DFT results

formula  case  functional  remark  deformation energy of the adsorbate [eV]
EtCOOH adsorbed on TiN(111), with a full layer of NH in the places of the next N  coverage 1.08 per nm², intact  r2SCAN+rVV10  an idealized termination  0.04